According to r2SCAN, SrAg₂Bi₂(111) [#129] has a work function of 4.01 eV.

At the r2SCAN level, YScO3 [Pnma] (remark: without LO-TO splitting) shows a highest zone-center phonon frequency of 666 cm-1.

At the HSE06 level, Cu₂MgGeTeSe₃ [#8] shows a calculated band gap of 1.05 eV.

At the r2SCAN level, Zr₃NbC₄ [#166] shows a formation energy of -0.92 eV/atom.